First-principles data

r2SCAN-D4//ωB97X-D3(BJ) gives the gas-phase dissociative electron attachment e⁻ + BMe2(NiPr2) → BMe2⁻ + NiPr2 (remark: not checked against measurements) a thermodynamic threshold (T = 0 K) of 4.83 eV.

r2SCAN-D4//ωB97X-D3(BJ) gives the gas-phase ion-pair formation e⁻ + SbMe2(tBu) → SbMe2⁻ + tBu⁺ + e⁻ (remark: not checked against measurements) a thermodynamic threshold (T = 0 K) of 7.87 eV.

CCSD(T)//ωB97X-D3(BJ) gives the gas-phase dissociative electron attachment e⁻ + ZrCl2(OiPr) → ZrCl(OiPr)⁻ + Cl (remark: not checked against measurements) a thermodynamic threshold (T = 0 K) of 4.24 eV.

ωB97M-V//ωB97X-D3(BJ) predicts that the gas-phase ion-pair formation e⁻ + Si(NMe2)3(OMe) → Si(NMe2)2(OMe)⁻ + NMe2⁺ (rearranged) + e⁻ (remark: not checked against measurements) has a thermodynamic threshold (T = 0 K) of 8.94 eV.

PBE0-D3(BJ)//ωB97X-D3(BJ) predicts that the gas-phase dissociative ionization e⁻ + LaH(OEt)2 → La(OEt)2 + H⁺ + 2 e⁻ (remark: not checked against measurements) has a thermodynamic threshold (T = 0 K) of 16.28 eV.

CCSD(T)//ωB97X-D3(BJ) gives the gas-phase dissociative electron attachment e⁻ + SiCl(OMe)3 → SiCl(OMe)2⁻ + OCH3 (remark: not checked against measurements) a thermodynamic threshold (T = 0 K) of 3.29 eV.

B2GP-PLYP-D3(BJ)//ωB97X-D3(BJ) predicts that the gas-phase dissociative ionization e⁻ + PH(NEt2)2 → P(NEt2)2 + H⁺ + 2 e⁻ (remark: not checked against measurements) has a thermodynamic threshold (T = 0 K) of 16.68 eV.

r2SCAN-D4//ωB97X-D3(BJ) gives gas-phase electron-impact dissociative ionization of Sb(tBu)Cl2 to SbCl2 + tBu⁺ + 2 e⁻ (remark: not checked against measurements) a thermodynamic threshold (T = 0 K) of 8.74 eV.